First-principles data

Crystal	Case	Method	Remark	Percolation barrier for permeation through the glass, measured from the free gas [eV]	Energy barrier for diffusion along the easiest path through the glass (highest point minus lowest-energy site) [eV]
non-crystalline SiO2 of normal mass density from a bond-switching simulation	one NH3 molecule, single-cell bottleneck in a ring containing 7 silicon and 7 oxygen atoms, center-to-nearest-atom distance 2.23 Å in the pristine glass, closest approach 1.87 Å between H and O	r2SCAN on r2SCAN+rVV10 geometries	not checked against measurements; the glass is a bond-switching model; a lower path may be missing	0.62	1.01
organosilicate glass (SiCOH) with CH3/Si = 2/3 (Si27C18O45H54 model)	one Xe atom, at one supercell's bottleneck, with a closest Xe–H contact of 2.90 Å and its centre 1.54 Å from the nearest atom of the empty host	r2SCAN on r2SCAN+rVV10 geometries	not checked against measurements; the glass is a bond-switching model	1.26	1.00